First-principles data

Calculations on the reaction Ru(dmbd)(CO)3* + O* → Ru(CO)3* + CH3C(CH2)C(CH2)(CH3)O* on Ru(0001) precovered with 5.0 O per nm² (1.59 nm² cell, dmbd: 2,3-dimethylbutadiene) with optB88-vdW//rev-vdW-DF2 (remark: the same calculation in rev-vdW-DF2 missed its lab check on clean surfaces' barriers; only an estimate, as no saddle converged) yield an activation barrier from the separately adsorbed reactants of 3.18 eV.
Calculations on the reaction Mo(Cp)* + O* → Mo(cyclo[CCHCHCHCH])* + OH* on Mo(321) with r²SCAN+rVV10//rev-vdW-DF2 (remark: the same calculation in rev-vdW-DF2 missed its lab check) yield an activation barrier from the separately adsorbed reactants of 1.24 eV.
With rev-vdW-DF2, we obtain for the elementary step *H2O + *O → 2 *OH over Rh(211) (remark: this method missed its lab check; the barrier may be too low, as DFT didn't follow the whole path; a lower minimum lies just before the saddle) an activation barrier from the separately adsorbed reactants of 0.07 eV.
With optB88-vdW//rev-vdW-DF2, we obtain for the reaction Al(CH3)2Cl* + TiF4* → Al(CH3)2ClF* + TiF3* on Al-terminated γ-TiAl(110) (remark: the same calculation in rev-vdW-DF2 missed its lab check; a much lower path may exist) an activation barrier from the separately adsorbed reactants of 1.57 eV.
Calculations on the reaction dmap* + HI* → Hdmap* + I* on Ni(111) (Hdmap: 1-dimethylamino-2-propanol, dmap: 1-dimethylamino-2-propoxide) with RPBE//rev-vdW-DF2 (remark: the path may rise further; only an estimate, as no saddle converged) yield an activation barrier from the separately adsorbed reactants of 0.60 eV.
With RPBE//rev-vdW-DF2, we obtain for the reaction CH2CNCH* + O* → CHCNCH* + OH* on Ir(111) an activation barrier from the separately adsorbed reactants of 1.19 eV.